Calculations on Al2BaSe4 (Cccm) with DFT-HSE06 yield a calculated E_gap of 4.03 eV.
With DD-r2SCANH with spin-orbit coupling, we obtain for Ba4SiTe2 (I-42d) a calculated E_gap of 1.19 eV.
Calculations on ZnSc4Sb5 (I4/m) with r2SCAN+rVV10 yield a calculated E_gap of 0.00 eV.
With DFT-PBEsol, we obtain for Sn5In12Te12 (I-43m) a calculated E_gap of 0.50 eV.